Calculated properties

compound & space group & functional & result \\
\hline
Hf18Rh2Bi7 & P-62m & r²SCAN & computed E_gap 0.00 eV \\
V2ZrCrO6 & R3 & HSE06 & HSE06 fully quasi-harmonic mean linear CTE at room temperature 5.5 ×10⁻⁶ K⁻¹; fraction of the positive contribution to thermal expansion canceled by modes with negative Grüneisen parameters at room temperature (HSE06) 1 % \\